DFT results

Compound & Space group & System & Method & Remark & Result \\
\hline
LiBi & P4/mmm & Sn substituting for Bi, 1 in 16 & PET-OMat-S (machine-learned potential) & - & substitution energy E$_{sub}$ 0.06 eV \\
copper oxide (Cu$_{2}$O$_{3}$) & No. 43 & - & r²SCAN+D3(BJ) & doubtful: it relaxed to a cell whose proportions differ from the given one's by over 8% & hole effective mass (harmonic mean over directions) 6.607 mₑ \\
RbK2P & Fm-3m & (110) surface, 11.2 Å film & PBEsol & - & surface energy per unit area 0.27 J m⁻² \\
intermetallic NbNi$_{5}$ & No. 216 & neutral vacant Nb site, supercell of 24 atoms, under niobium-rich conditions & PBEsol & - & formation energy E$_{f}$ 5.19 eV \\